compound; symmetry; system; method; result
wurtzite AlN; -; Sc atom occupying an Al lattice site next to a B atom occupying an Al lattice site (ScAl–BAl), charge 0, atom: B with 4 N at 1.62 to 1.72 Å, part of the defect; r²SCAN; ground-state q_Bader(B) 2.14 e
h-BN; P6_3/mmc; vacancy on the N sublattice next to a Be atom occupying a B lattice site (VN–BeB), at the measured lattice, charge -2; r²SCAN; "q_Bader(B) for one atom 3.3 Å from the defect center 2.21 e; q_Bader(B) for one atom 3.5 Å from the defect center 2.19 e; q_Bader(N) for one atom 3.7 Å from the defect center -2.23 e"